Compound & Symmetry & Case & Theory & Remark & Result \\
\hline
tetragonal Ta$_8$Mo & I4/mmm & - & r2SCAN meta-GGA & without LO-TO splitting & top zone-centre optical mode 186 cm^-1 \\
tetragonal Co$_3$GeTe$_4$ & I-42m & spins ferromagnetic & DFT (PBEsol) & - & magnetic moment per atom 0.07 Bohr magnetons per atom \\
cubic C$_6$N$_4$ & P-43m & - & TASK & - & computed E$_{gap}$ 4.66 eV \\
monoclinic SiH$_4$ & C2/c & - & DFT-LDA & - & computed minimum vertical band gap 6.224 eV \\